ordered Cd0.5Hg0.5S(100) surface (P-4m2, No. 115), 14.5-Å-thick slab by r2SCAN -> surface energy 0.36 J/m²
SrAg2S2(0001) surface (P-3m1, No. 164), 13.8-Å-thick slab by PET-MAD-S 1.6 (machine-learned potential) -> surface energy 0.38 J/m²
Ag4Zn5Al (P4/mmm), (101) surface, 11.0 Å film by BEEF-vdW (remark: doubtful: it includes the strain energy of another functional's geometry) -> surface energy 0.69 J/m²
Fe6Ga(10-11) surface (R-3m, No. 166), 10.2-Å-thick slab by MACE-MPA-0 (machine-learned potential) -> surface energy 2.61 J/m²
LaRu2B2(010) surface (Fddd, No. 70), 4.5-Å-thick slab by PET-OMAD-S (machine-learned potential) -> surface energy 1.70 J/m²
CaLa4Zn5(110) surface (P4/mmm, No. 123), 10.4-Å-thick slab by MACE-MPA-0 (machine-learned potential) -> surface energy 0.69 J/m²
Pt8Sn(001) surface (I4/mmm, No. 139), 7.9-Å-thick slab by HSE12s (remark: doubtful: it includes the strain energy of another functional's geometry) -> surface energy 1.80 J/m²
RhCo2Pt (I-4m2), (100) surface, 5.5 Å film by r2SCAN -> surface energy 2.28 J/m²
SrCaRhGa (R3m), (11-20) surface, 10.6 Å film by PET-OMAD-S (machine-learned potential) -> surface energy 0.71 J/m²
Y4AuCu2Zn(10-10) surface (R-3m, No. 166), 7.1-Å-thick slab by HSE06 (remark: doubtful: it includes the strain energy of another functional's geometry) -> surface energy 1.23 J/m²
ordered Hg0.2Zn0.8S0.6Te0.4(11-20) surface (R3m, No. 160), 4.1-Å-thick slab by HSE06 (remark: doubtful: it includes the strain energy of another functional's geometry) -> surface energy 0.15 J/m²
Zr3NbAl2C2(11-20) surface (P3m1, No. 156), 8.1-Å-thick slab by r2SCAN -> surface energy 2.15 J/m²
RuCu2Al6(10-11) surface (P-3m1, No. 164), 9.9-Å-thick slab by PET-MAD-S 1.6 (machine-learned potential) -> surface energy 1.60 J/m²
ordered InP0.5Sb0.5(10-10) surface (P-3m1, No. 164), 3.4-Å-thick slab by HISS (remark: doubtful: it includes the strain energy of another functional's geometry) -> surface energy 0.46 J/m²
Ga6Sn(100) surface (P4/nbm, No. 125), 8.6-Å-thick slab by PBEsol -> surface energy 0.67 J/m²
CaAu2Al (R-3m), (11-20) surface, 6.7 Å film by HSEsol (remark: doubtful: it includes the strain energy of another functional's geometry) -> surface energy 1.02 J/m²
InGa2AlO6 (R-3), (11-20) surface, 7.8 Å film by r2SCAN -> surface energy 1.38 J/m²
Fe4Pd4Ni (I4/mmm), (001) surface, 3.6 Å film by HISS (remark: doubtful: it includes the strain energy of another functional's geometry) -> surface energy 1.44 J/m²
RuAsTe(001) surface (P21/c, No. 14), 5.9-Å-thick slab by rSCAN (remark: doubtful: it includes the strain energy of another functional's geometry) -> surface energy 1.00 J/m²
WSnS3Se(110) surface (Imm2, No. 44), 15.3-Å-thick slab by PBEsol -> surface energy 0.28 J/m²
In5NAs3Sb(11-20) surface (R3m, No. 160), 4.2-Å-thick slab by r2SCAN -> surface energy 0.30 J/m²
tristrontium diarsenide(010) surface (Immm, No. 71), 8.9-Å-thick slab by r²SCAN+rVV10 -> surface energy 0.52 J/m²
Pt2Sn3 (R-3c), (11-20) surface, 10.2 Å film by HISS (remark: doubtful: it includes the strain energy of another functional's geometry) -> surface energy 1.06 J/m²
NbCrP (P-62m), (10-10) surface, 5.5 Å film by r2SCAN (remark: doubtful: it includes the strain energy of another functional's geometry) -> surface energy 2.24 J/m²